Y2CrS4 [Pca21], (100) surface, S termination above 2 S
functional: r2SCAN
azimuthally averaged tensile surface stress: 0.5 N/m

La2MgCu2 [P4/mbm], (100) surface, ending in half a plane of Mg over Cu
functional: r2SCAN
azimuthally averaged tensile surface stress: 0.4 N/m

SnV4S8 [F-43m], (100) surface, 2 S termination above 2 S and 2 V
functional: r2SCAN
azimuthally averaged tensile surface stress: 1.2 N/m

full-Heusler Pd2TiSn, (110) surface, Pd2TiSn termination above Pd2TiSn
functional: r2SCAN
azimuthally averaged tensile surface stress: 2.7 N/m

SmCoGa5 [P4/mmm], (100) surface, a half-occupied layer of Ga termination above SmCoGa2
functional: r2SCAN
azimuthally averaged tensile surface stress: 1.1 N/m

TiFeRhAl [F-43m], (110) surface, ending in TiFeRhAl over TiFeRhAl
functional: r2SCAN
azimuthally averaged tensile surface stress: 2.7 N/m

RhGa3 [Cmcm], (010) surface, Ga termination above 2 Ga
functional: r2SCAN
azimuthally averaged tensile surface stress: 0.2 N/m

V7O13 [P-1], (103) surface, a half-occupied layer of O termination above a half-occupied layer of O and O
functional: r2SCAN
azimuthally averaged tensile surface stress: 1.2 N/m

ZrCl4 [P2/c], (010) surface, 2 Cl termination above Zr
functional: r²SCAN+rVV10
azimuthally averaged tensile surface stress: 0.0 N/m

BaIn2P2 [P21/m], (001) surface, Ba termination above In
functional: r²SCAN+rVV10
azimuthally averaged tensile surface stress: 0.6 N/m

HoV6Sn6 [P6/mmm], (0001) surface, a half-occupied layer of Sn termination above Sn
functional: r2SCAN
azimuthally averaged tensile surface stress: 2.9 N/m

In3S4 [Fd-3m], (311) surface, ending in half a plane of In over 3 S
functional: r2SCAN
azimuthally averaged tensile surface stress: 1.2 N/m

V4W4Mo3 [C2/m], (80-1) surface, ending in V4W4Mo3 over V4W4Mo3
functional: r2SCAN
azimuthally averaged tensile surface stress: 3.9 N/m

AuSnIrS3 [Cmcm], (010) surface, Au termination above Sn
functional: r2SCAN
azimuthally averaged tensile surface stress: -2.2 N/m

SrMgSi [Pnma], (001) surface, Sr termination above Si
functional: r2SCAN
azimuthally averaged tensile surface stress: 0.7 N/m

Zn2GeAs4 [Pnma], (001) surface, 2 As termination above 2 Zn
functional: r2SCAN
azimuthally averaged tensile surface stress: 0.5 N/m

VCr2C2 [Cmcm], (130) surface, V termination above C
functional: r2SCAN
azimuthally averaged tensile surface stress: 3.0 N/m

CaLa5Y6 [C2/m], (10-1) surface, ending in CaLa5Y6 over CaLa5Y6
functional: r2SCAN
azimuthally averaged tensile surface stress: 0.5 N/m

Cu3AlSe4 [I-42m], (001) surface, ending in half a plane of Cu over 2 Se
functional: r2SCAN
azimuthally averaged tensile surface stress: -0.1 N/m

TiGeSb [P4/nmm], (100) surface, a half-occupied layer of TiGeSb termination above TiGeSb
functional: r2SCAN
azimuthally averaged tensile surface stress: 1.3 N/m

Sc3As2S [P-3m1], (0001) surface, a half-occupied layer of S termination above Sc
functional: r2SCAN
azimuthally averaged tensile surface stress: -1.1 N/m

ordered Mg0.25Hg0.75Te [P-43m], (100) surface, a half-occupied layer of Hg termination above 2 Te
functional: r²SCAN+rVV10
azimuthally averaged tensile surface stress: 0.3 N/m

LaNiSn2 [Cmcm], (001) surface, LaNiSn2 termination above LaNiSn2
functional: r2SCAN
azimuthally averaged tensile surface stress: 2.1 N/m

KCa(NH2)3 [P21/c], (100) surface, a half-occupied layer of H termination above a half-occupied layer of H and N
functional: r2SCAN
azimuthally averaged tensile surface stress: 0.2 N/m

MgTaN2 [I41/amd], (101) surface, MgN termination above TaN
functional: r2SCAN
azimuthally averaged tensile surface stress: 0.3 N/m

half-Heusler MgNiSb [F-43m], (100) surface, ending in half a plane of Ni over MgSb
functional: r2SCAN
azimuthally averaged tensile surface stress: 0.1 N/m

ScFe4Al8 [I4/mmm], (110) surface, a half-occupied layer of Fe termination above 2 Al
functional: r2SCAN
azimuthally averaged tensile surface stress: 0.8 N/m

Gd3MnI3 [P21/m], (100) surface, I termination above I and Gd
functional: r²SCAN+rVV10
azimuthally averaged tensile surface stress: 0.1 N/m

Heusler Co2MnSb [Fm-3m], (111) surface, ending in half a plane of Mn over Co
functional: r2SCAN
azimuthally averaged tensile surface stress: 0.2 N/m

ZnBeSe2 [Pmc21], (010) surface, ZnSe termination above Be
functional: r2SCAN
azimuthally averaged tensile surface stress: 0.2 N/m

V4Al23 [P63/mmc], (10-10) surface, V termination above 4 Al and 2 Al
functional: r2SCAN
azimuthally averaged tensile surface stress: 2.0 N/m

La6BiO12 [R-3], (21-31) surface, O termination above O and 2 O
functional: r2SCAN
azimuthally averaged tensile surface stress: 1.0 N/m